Computed values

Crystal	Space group	Case	experiment	Theory	Remark	Result
Ga2SeS	P-6m2	-	-	PET-OMAD-S+D3(BJ) (machine-learned potential)	-	atomic volume 21.6 Å3/atom
Fe2Ni5	#12	-	-	SevenNet-l3i5 (machine-learned potential)	without LO-TO splitting	highest phonon wavenumber at q = 0 (without LO–TO splitting) 267 cm⁻¹
wurtzite GaAs	P63mc	-1.5% biaxial strain in the (0001) plane	unstrained GaAs (F-43m): band gap 1.4 eV (300 K)	MS2	-	calculated direct gap Eg,dir 0.902 eV
PbSnHfTiO6	#216	at 3 GPa	-	DFT-PBE	-	atomic volume 13.0 Å3/atom